DFT results

monoclinic C₂H₅N₃O₃ (Cc, No. 9), external pressure of 1 GPa
functional: OFR2
calculated lowest direct bandgap: 3.345 eV

YLuNi2In4 (Amm2)
functional: HSE06
mean atomic volume: 20.3 Å³/atom

monoclinic MgRh₆Pd (C2/m, No. 12)
functional: PBEsol
heat of formation: -0.07 eV per atom

tetragonal Cu₃SiTe₄ (I4̄2m, No. 121)
functional: PET-OMat-S (machine-learned potential)
bulk elastic modulus: 54 GPa

orthorhombic Mn₂Fe₅Ni (Imm2, No. 44)
functional: PBEsol+DMFT
maximum PM-phase persistent d-shell moment: 0.938 μB
maximum equal-time d-shell moment: 2.037 μB
quasiparticle mass renormalisation: 1.740

monoclinic CaNbVO₆ (Cm, No. 8), strained +1.5% in shear between [010] and [100]
functional: r2SCAN
remark: doubtful
CBM effective mass: 2.51 mₑ

trigonal VPt₂S₆ (P3̄m1, No. 164)
functional: rev-vdW-DF2
remark: without LO-TO splitting
top zone-centre optical mode: 337 cm-1

rhombohedral Ag₂HfTeO₆ (R3, No. 146)
functional: r²SCANh
calculated energy band gap: 2.14 eV

monoclinic Fe₁₀CoPd (C2/m, No. 12), uniaxial strain ε = +2% along [010]
functional: LDA
density of states within about 0.4 eV of the Fermi energy: 0.854 states/eV per atom
spin polarization near the Fermi level: -24.00 %
highest spin magnetic moment among all atomic sites: 2.712 μB

tetragonal HfZrSnO₆ (I4mm, No. 107)
functional: r²SCAN+rVV10
hole effective mass (harmonic mean over directions): 0.886 mₑ

orthorhombic TaTe₂ (Fmm2, No. 42)
functional: LDA
density of states within about 0.2 eV of the Fermi energy: 0.946 states/eV per atom
Fermi-surface average of vF: 2.574 10⁵ m/s

WTe2 (Cmce)
functional: r²SCAN+rVV10
reflectance (589 nm): 51.83 %
refractive index at 589 nm: 3.392
k at 589 nm: 2.980
refractive index at 193 nm: 1.723
k at 193 nm: 1.958

CrAl (Fd-3m)
functional: LDA
highest spin magnetic moment among all atomic sites: 0.500 μB

Ti3MoAl2 (P-3m1), +1.5% uniaxial strain along [0001]
functional: r2SCAN
mean atomic volume: 16.1 Å³/atom

trigonal Mn₄Sb₂AsP (P3̄m1, No. 164)
functional: r2SCAN
C13: 66.53 GPa
C33: 97.97 GPa
C44: 48.58 GPa
highest spin magnetic moment among all atomic sites: 4.068 μB
isotropic Poisson ratio (VRH): 0.315
aggregate compressional wave velocity VP: 4.389 km/s

hexagonal HgScAu (P6₃/mmc, No. 194)
functional: WC
density of states within about 0.4 eV of the Fermi energy: 0.560 states/eV per atom

trigonal TaPt₄S₇Se₃ (P3m1, No. 156), strained +6.75% in shear between [11̄00] and [0001]
functional: r²SCAN+D3(BJ)
calculated energy band gap: 0.00 eV

trigonal Sn₂PtS₃Se₃ (P3m1, No. 156), (0001)-plane biaxial strain: -1.6%
functional: MACE-MPA-0+D3(BJ) (machine-learned potential)
mean atomic volume: 22.3 Å³/atom

triclinic ordered Hf₀.₁₂₅Ti₀.₈₇₅O₂ (P1, No. 1), uniaxial strain ε = +1% along [001]
functional: PET-MAD-S 1.6 (machine-learned potential)
strain energy: 0.516 meV/atom
longitudinal stress in uniaxial tension (+) or compression (−): 1.580 GPa

tetragonal Ta₂Si (I4/mcm, No. 140), uniaxial strain ε = +0.8% along [110]
functional: MACE-MPA-0 (machine-learned potential)
strain energy: 1.025 meV/atom
longitudinal stress in uniaxial tension (+) or compression (−): 2.528 GPa

orthorhombic MoRu₆Co (Cmm2, No. 35)
functional: LDA
remark: doubtful: it includes the strain energy of another functional's geometry
heat of formation: 0.03 eV per atom

orthorhombic Mn₅Sn₆ (Immm, No. 71), at the lattice parameters of Mn₅Ga₆
functional: HSE03
calculated energy band gap: 0.00 eV

Sb2As2Te3 (Pm), at 1.5 GPa
functional: r²SCAN+D3(BJ)
mean atomic volume: 27.8 Å³/atom

HfWMn4 (F-43m), +4.5% uniaxial strain along [111]
functional: PET-OMAD-S (machine-learned potential)
mean atomic volume: 12.9 Å³/atom